Computed values

[LDA] Pt₁₀TiTa (Pmmm), cell parameters taken from TaTiIr₁₀: electronic density of states near the Fermi level (within about 0.4 eV) = 0.717 states/eV per atom
[r²SCAN] Pd₃Fe₈Mn (Pmmm): electronic density of states near the Fermi level (within about 0.4 eV) = 0.668 states/eV per atom, spin polarisation near the Fermi level = -61.98 %, Hill-averaged shear modulus GH = 64.04 GPa, isotropic Young's modulus in the Voigt–Reuss–Hill (VRH) scheme = 170.1 GPa, maximum local spin moment = 3.901 Bohr magnetons, VRH Poisson's ratio = 0.328
[PBEsol] In₃Au₃Pd₄Ni₂ (P3m1), cell parameters taken from Ni₂Pd₄Cu₃In₃: electronic density of states near the Fermi level (within about 0.4 eV) = 0.501 states/eV per atom
[vdW-DF-cx] GaAlCu₃NiHf₂ (P3m1), (0001) biaxial strain, ε = +0.75%: electronic density of states near the Fermi level (within about 0.4 eV) = 0.437 states/eV per atom
[WC] Cr₅Ge₃ (I4/mcm): electronic density of states near the Fermi level (within about 0.4 eV) = 1.080 states/eV per atom
[PBEsol] Co₄Sc₃LaGe₂Si₂ (I4mm): electronic density of states near the Fermi level (within about 0.4 eV) = 0.871 states/eV per atom
[OFR2] Cu₄Ge₂Se₃S₃ (Pmm2), ordered Pmm2 structure with 50% unlike-atom pairs: electronic density of states near the Fermi level (within about 0.4 eV) = 0.360 states/eV per atom
[optB88-vdW] MgIn₂SiSn₂ (Ibam): electronic density of states near the Fermi level (within about 0.4 eV) = 0.363 states/eV per atom